| Crystal | Space group | Theory | Formation energy [eV per atom] |
|---|---|---|---|
| SrCuAl2Si (strontium copper aluminum silicide) | I4mm, tetragonal | r²SCAN | -0.4 |